Calculated properties

With r²SCAN+U, we obtain for strontium manganite (SrMnO₃) [Pm-3m] a formation enthalpy of -2.51 eV atom⁻¹.
With r²SCAN0, we obtain for lutetium molybdenum oxide (LuMoO₄) [P-1] a formation enthalpy of -2.81 eV atom⁻¹.
With DFT (r2SCAN), we obtain for Ti2VIn [Cmcm] a formation enthalpy of -0.17 eV atom⁻¹.
Calculations on tantalum selenide (Ta₂Se₃) [P2₁/m] with DFT (r2SCAN) yield a formation enthalpy of -0.85 eV atom⁻¹.
With r²SCAN+rVV10, we obtain for SbTeS3 [P21/m] a formation enthalpy of 0.00 eV atom⁻¹.
With DFT (r2SCAN), we obtain for intermetallic ScMg₂Ni [I4/mmm] a formation enthalpy of -0.19 eV atom⁻¹.
With r²SCAN+D4, we obtain for S₂Sb₄Se [R-3m] a formation enthalpy of -0.15 eV atom⁻¹.
With hybrid DFT (HSE06), we obtain for barium tungsten oxide (Ba₃W₂O₉) [R-3c] a formation enthalpy of -2.70 eV atom⁻¹.
With DFT (r2SCAN), we obtain for silver molybdate (Ag₂MoO₄) [Fd-3m] a formation enthalpy of -1.31 eV atom⁻¹. When Ag2MoO4 (Fd-3m) is measured, the formation enthalpy is -840.6 kJ/mol (298.15 K).
With DFT (r2SCAN), we obtain for NdTm3S6 [P21/m] a formation enthalpy of -2.42 eV atom⁻¹.
With r²SCAN+U, we obtain for Fe5(PO4)4 [P-1] a formation enthalpy of -2.16 eV atom⁻¹.
Calculations on Ag₂S₃Si [P2₁/c] with DFT (r2SCAN) yield a formation enthalpy of -0.47 eV atom⁻¹.
With optB86b-vdW, we obtain for BSeTa [R-3m] a formation enthalpy of -0.81 eV atom⁻¹.
With r²SCAN+rVV10, we obtain for magnesium zinc tin oxide (MgZnSnO₄) [P4₁22] a formation enthalpy of -2.20 eV atom⁻¹.
With r²SCAN+rVV10, we obtain for KNaPtTe2 [Cmc21] a formation enthalpy of -0.81 eV atom⁻¹.
With r²SCAN+rVV10, we obtain for aluminum vanadium oxide (AlV₃O₉) [C2/c] a formation enthalpy of -2.66 eV atom⁻¹.
Calculations on CuCo4GaSe8 [F-43m] with DFT (r2SCAN) yield a formation enthalpy of -0.41 eV atom⁻¹.
With r²SCANh, we obtain for gallium vanadium oxide (Ga₂VO₄) [Imma] a formation enthalpy of -2.24 eV atom⁻¹.
With r²SCAN+rVV10, we obtain for platinum bismuth antimonide (Pt₂Bi₃Sb) [Pm] a formation enthalpy of -0.32 eV atom⁻¹.
Calculations on Pb3SiO8 [P3221] with DFT (r2SCAN) yield a formation enthalpy of -1.26 eV atom⁻¹.
With DFT (r2SCAN), we obtain for SSe₃Y₃ [I4₁32] a formation enthalpy of -2.20 eV atom⁻¹.
With DFT (r2SCAN), we obtain for zinc beryllium selenide (ZnBeSe₂) [I-42d] a formation enthalpy of -0.89 eV atom⁻¹.
Calculations on ScRh6Ge4 [P-6m2] with DFT (r2SCAN) yield a formation enthalpy of -0.71 eV atom⁻¹.
Calculations on intermetallic Pd₇Ga [Fm-3m] with DFT (r2SCAN) yield a formation enthalpy of -0.24 eV atom⁻¹.
Calculations on ordered Hf₀.₂₅Zr₀.₇₅N [P-6m2] with DFT (r2SCAN) yield a formation enthalpy of -1.93 eV atom⁻¹.
With r²SCANh, we obtain for O₁₁Te₄Y₂ [C2/c] a formation enthalpy of -1.99 eV atom⁻¹.
Calculations on intermetallic BaAu₂Sn₂ [P4/nmm] with r²SCAN+rVV10 yield a formation enthalpy of -0.65 eV atom⁻¹.
Calculations on magnesium nickel fluoride (MgNi₂F₆) [P-31m] with r²SCAN+U yield a formation enthalpy of -2.79 eV atom⁻¹.
With DFT (r2SCAN), we obtain for yttrium zirconium oxide (Y₂ZrO₅) [C2/m] a formation enthalpy of -3.78 eV atom⁻¹.
Calculations on ZnPo [F-43m] with hybrid DFT (HSE06) yield a formation enthalpy of -0.40 eV atom⁻¹.
Calculations on dimorphite (tetraarsenic trisulfide) with r²SCAN+rVV10 yield a formation enthalpy of -0.12 eV atom⁻¹.
With DFT (r2SCAN), we obtain for hafnium iron germanide (Hf₄Fe₄Ge₇) [I4/mmm] a formation enthalpy of -0.43 eV atom⁻¹.